Simulation summary

When LaBO3 (P-1) is calculated with r²SCAN, the splitting of the top two valence bands is 0.02 eV.